Simulation summary

Compound & Space group & Case & Functional & Surface energy σ [J/m^2] \\
\hline
BaCa2Ru2O7 & P42/mnm & (111) surface plane & r²SCAN+rVV10 & 1.29 \\